Computed values

Formula	Case	Method	Remark	Result
Nb(110) with 3.3 Cl per nm² on its terrace	etch step *NbOCl + *Cl → NbOCl2(g) (the Nb is an adatom, and takes Cl from the terrace), 1.23 nm² cell	transition-state theory on r2SCAN+rVV10	not checked against measurements; the products lie above the transition state	log10 of the rate constant of crossing the barrier in s⁻¹ (25 °C) 3.4; log10 of the rate constant of crossing the barrier in s⁻¹ (250 °C) 7.5; log10 of the rate constant of crossing the barrier in s⁻¹ (600 °C) 9.7
GaAs (gallium arsenide)	V_Ga defect, charge -1, spin 1, about C3v symmetry, nucleus: Ga with 4 As at 2.44 to 2.47 Å, 2.44 Å from the atom with the most spin, mean of 3 alike	HSE	probably depends on the cell's size; the isotropic part lacks core polarization	isotropic ⁶⁹Ga hyperfine coupling a -21.7 MHz; axial ⁶⁹Ga hyperfine coupling b (A∥ = a + 2b) 1.35 MHz
gaseous Bi(OMe)3⁺	doublet, cation of: trimethoxobismuth	ωB97X-D3(BJ)	-	Hirshfeld charge on the Bi atom 0.92 e; least positive Hirshfeld charge on one methoxo ligand -0.11 e; most positive Hirshfeld charge on one methoxo ligand 0.29 e; Hirshfeld spin population on the Bi atom 0.01; lowest Hirshfeld spin population on one methoxo ligand 0.00; highest Hirshfeld spin population on one methoxo ligand 0.98
aqueous complexation equilibrium Ag(H2O)4⁺ + NH3 = Ag(NH3)(H2O)⁺ + 3 H2O	-	PBE0-D3(BJ)/SMD//B3LYP-D4 with 12 explicit outer waters	the same calculation in ωB97M-V/SMD missed its lab check; the method's mean absolute error on like measurements is 2.2 log units	log10 of the binding constant at 25 °C 4.7